First-principles data

* YRu$_2$Ge$_2$(100) in I4/mmm, 6.3 Å film: PET-OMat-S (machine-learned potential) surface energy 1.85 J/m2
* Sr2Ir2Sn in C2/c: r2SCAN energy of formation -0.56 eV/atom
* Rh21Ni2Pt in Immm: PET-OMat-S (machine-learned potential) shear modulus (Hill average) 132.4 GPa, Young's modulus (Hill average) 335.2 GPa, highest zone-centre vibration of the computed cell 244.4 cm⁻¹, energy of mixing from Rh7Pt and Rh7Ni in the Fm-3m structure -0.913 meV/atom, Poisson's ratio (Hill average) 0.266, longitudinal speed of sound in a polycrystal 5.805 km/s
* Y$_4$Al$_2$O(100) in I4/mmm, 11.4 Å film: r2SCAN mean distance to the nearest neighbour 2.642 Å, distance between the film's outermost nuclei 9.546 Å, shortest distance between two atoms 2.263 Å
* WV$_2$O$_6$(001) in P4$_2$/mnm, 12.9 Å film: PET-OMat-S (machine-learned potential) surface energy 1.33 J/m2
* CoPdSi in P4/nmm, Ga-on-Si substitution ($\mathrm{Ga_{Si}}$), 1 in 8: r2SCAN (remark: doubtful) spin polarisation near the Fermi level -34.90 %, net spin moment of the cell 5.52 μB
* Ga$_6$PAs$_4$Sb in Cm, neutral As vacancy ($\mathrm{V_{As}}$) (site 4 of 4), 36-atom cell, from the pure elements: HSE06 (remark: doubtful: it includes the strain energy of another functional's geometry) defect formation energy 3.36 eV
* MgCr$_2$O$_4$ (magnesium chromite) in I4$_1$/amd, Pt-on-Cr substitution ($\mathrm{Pt_{Cr}}$), 1 in 8: revTPSS net spin moment of the cell 2.001 μB, largest spin moment on one atom 2.752 μB
* Ir$_3$Rh in P4/mmm, Cu-on-Ir substitution ($\mathrm{Cu_{Ir}}$) (next to 12 Ir), 1 in 24: BEEF-vdW density of states within about 0.4 eV of the Fermi level 1.089 states/eV per atom
* ScIn$_4$N$_5$, slab model of the (100) surface, about 7 Å thick ({310} on the underlying cubic axes), with Y for the outermost In: HSE06 electron affinity 2.61 eV
* Ta$_2$W$_2$S$_7$Te in P3m1, Bi-on-S substitution ($\mathrm{Bi_{S}}$) (site 5 of 7), 1 in 21: PET-OMat-S (machine-learned potential) (remark: doubtful: it includes the strain energy of another functional's geometry) substitution energy 2.36 eV
* Pd2Cu2InSn in I4mm, (100) surface, 5.6 Å film: BEEF-vdW calculated band gap 0.00 eV
* SbTaO4 in Pnna, N substituting for O (2-fold site), 6.25% N: HSE06 lattice constant a 5.594 Å, lattice constant c 4.947 Å, mean distance from the doped site to its 2 nearest neighbours 2.139 Å, change in volume per atom 0.893 %
* Ca$_3$Au$_2$AgIn$_3$ in P$\bar{6}$2m: PET-OMat-S (machine-learned potential) bulk modulus 48 GPa
* PdSi$_3$P$_4$ in I$\bar{4}$2m, B-on-Si substitution ($\mathrm{B_{Si}}$) (site 2 of 2), 1 in 12: MS2 (remark: doubtful: it includes the strain energy of another functional's geometry) substitution energy 0.49 eV
* La$_{13}$Zn$_2$ in P$\bar{1}$, Cd-on-Zn substitution ($\mathrm{Cd_{Zn}}$), 1 in 4: BLYP (remark: doubtful: it includes the strain energy of another functional's geometry) substitution energy 0.11 eV
* NbSe$_2$ (niobium(IV) selenide) in P6$_3$/mmc, N-on-Se substitution ($\mathrm{N_{Se}}$) (site 1 of 2), 12.5% N: GFN1-xTB (tight binding) (remark: doubtful: it relaxed to a cell whose proportions differ from the given one's by over 8%) density of states within about 0.4 eV of the Fermi level 0.968 states/eV per atom
* Y$_2$FeC$_2$(001) in C2/m, 11.3 Å film: PBEsol surface energy 2.04 J/m2
* Hg$_2$Zn$_3$Te$_5$(010) in Cm, 6.6 Å film: LDA (remark: doubtful: it includes the strain energy of another functional's geometry) surface energy 0.35 J/m2
* PbSnRu2O6 in R3: r2SCAN lattice constant a 5.482 Å, lattice constant c 14.15 Å
* Nb$_3$Hf$_2$VGeSi$_2$ in Amm2: PBEsol+DMFT calculated band gap 0.00 eV
* ZnInPS in R3m, Cd-on-Zn substitution ($\mathrm{Cd_{Zn}}$), 1 in 7: LDA (remark: doubtful: it includes the strain energy of another functional's geometry) substitution energy 0.05 eV
* Hf$_2$PtSe$_4$Te$_2$, two-dimensional structure: r2SCAN (remark: doubtful) ionization energy 5.03 eV
* SrPt4Sb6 in C2/c: PBEsol volume 24.1 Å³/atom